First-principles data

Task: estimate the PBEsol + dilute-defect thermodynamics result for YSi (yttrium monosilicide) in Cmcm (0.2 at% Si above stoichiometry) (remark: the same calculation in r2SCAN missed its lab check on diffusion in compounds).
Answer: effective activation energy for Y vacancy-mediated diffusion along the a axis at 300 °C (formation + migration) 3.16 eV, effective activation energy for diffusion along a via the Y antisite-vacancy pair at 300 °C (formation + migration) 12.82 eV and effective activation energy for Y interstitial-mediated diffusion along the a axis at 300 °C (formation + migration) 8.26 eV

Task: estimate the r²SCAN + dilute-defect thermodynamics result for Al₃Y in P6₃/mmc (0.2 at% Y above stoichiometry) (remark: this method missed its lab check on diffusion in compounds; a lower path may exist).
Answer: effective diffusion activation energy, Y vacancy mechanism, c direction, 300 °C, including vacancy formation and migration 7.70 eV, effective diffusion activation energy parallel to c at 300 °C, divacancy mechanism, including formation and migration terms 6.50 eV and effective activation energy of Y interstitial diffusion along the c axis at 300 °C (formation + migration) 4.83 eV